compound; system; method; remark; result
an O vacancy with added Cl near the interface of amorphous SiO2 on amorphous InGaZnO4; 0.8 Å into the amorphous InGaZnO4 from interface 1; DFT-r2SCAN; "one site in one model; not checked against measurements"; binding energy Eb referenced to an isolated Cl atom, positive for a bound state, with the defect charge unchanged at +1 4.53 eV
near-interfacial V_O defect with one Cl atom added, a-Al2O3 on a-InGa3Zn2O8; at a depth of 0.7 Å in amorphous Al2O3 from interface 1; HISS; "one site in one model; a lower structure may be missing; not checked against measurements"; "E_bind of Cl (isolated-atom reference, positive = stable against loss of the atom), EF at the amorphous InGa3Zn2O8 VBM -0.91 eV; binding energy with respect to atomic Cl (positive = exothermic binding) at EF = EV + Eg/2 of amorphous InGa3Zn2O8 0.99 eV; dissociation energy for release of a free Cl atom, EF = E_CBM of a-InGa3Zn2O8 2.90 eV"
Si dangling bond (backed by two N and one O) with added Cl near the interface of SiO2 on Si3N4; at a depth of 0.7 Å in amorphous Si3N4 from interface 2; DFT-HSE06; "one site in one model; the site was built around H, so may be tight; a lower structure may be missing; not checked against measurements"; "binding energy Eb referenced to an isolated Cl atom, positive for a bound state, with the defect charge unchanged at 0 4.07 eV; binding energy with respect to atomic Cl (positive = exothermic binding) at EF = EV + Eg/2 of amorphous Si3N4 4.07 eV; dissociation energy for release of a free Cl atom, EF = E_CBM of a-Si3N4 2.00 eV"
an O vacancy with added Cl near the interface of amorphous HfO2 on amorphous In2O3; 2.4 Å into the amorphous In2O3 from interface 1; DFT-HSE06; "one site in one model; a lower structure may be missing; includes a wider rearrangement of the stack; not checked against measurements"; "binding energy Eb referenced to an isolated Cl atom, positive for a bound state, with the defect charge unchanged at +2 -0.27 eV; E_bind of Cl (isolated-atom reference, positive = stable against loss of the atom), EF at the amorphous In2O3 VBM 1.31 eV; binding energy with respect to atomic Cl (positive = exothermic binding) at EF = EV + Eg/2 of amorphous In2O3 0.29 eV"
O vacancy with added Cl near the interface of orthorhombic Hf0.5Zr0.5O2(100) on amorphous SiO2; within orthorhombic-phase Hf0.5Zr0.5O2 at a distance of 0.7 Å from interface 1; DFT-HSE06; "one site in one model; not checked against measurements"; "binding energy Eb referenced to an isolated Cl atom, positive for a bound state, with the defect charge unchanged at +1 3.14 eV; binding energy Eb referenced to an isolated Cl atom, positive for a bound state, with the defect charge unchanged at 0 2.81 eV; binding energy (positive if bound) relative to a free Cl atom (Fermi level at the VBM of orthorhombic Hf0.5Zr0.5O2) -1.28 eV; binding energy (positive if bound) relative to a free Cl atom (Fermi level at mid-gap of orthorhombic Hf0.5Zr0.5O2) 1.50 eV; binding energy (positive if bound) relative to a free Cl atom (Fermi level at the CBM of orthorhombic Hf0.5Zr0.5O2) 2.96 eV"
near-interface O vacancy with Cl incorporated in an amorphous Al2O3/bixbyite In2O3(001) stack; 0.0 Å deep in bixbyite-phase In2O3, relative to interface 1; DFT-HSE06; "one site in one model; includes a wider rearrangement of the stack; not checked against measurements"; "binding energy Eb referenced to an isolated Cl atom, positive for a bound state, with the defect charge unchanged at +1 5.03 eV; chlorine binding energy relative to the gas-phase atom (Fermi level at the valence-band maximum of In2O3 in the bixbyite structure, positive if favourable) 2.38 eV; energy released on binding a free Cl atom with the Fermi level in the middle of the band gap of bixbyite In2O3 3.68 eV; Cl binding energy Eb (free-atom reference, positive if bound, EF at the bixbyite In2O3 CBM) 4.38 eV"